Simulation summary

According to DFT (r2SCAN), an O atom (bonded to 3 In and 1 Zn; 3.29 Å from the defect) at interstitial H (charge -1; as H on metal; nearest metals In at 1.8 Å, Ga at 1.9 Å, Ga at 2.5 Å, Ga at 2.8 Å and In at 3.8 Å) in a-InGaZnO₄ model prepared by cooling at 3 K/ps (remark: such values missed their lab check; a learned potential made the glass; usually not the lowest form at this charge; includes a lasting rearrangement of the glass) has a quadrupole coupling C_Q of ¹⁷O of -2.93 MHz and a field-gradient asymmetry η of 0.36.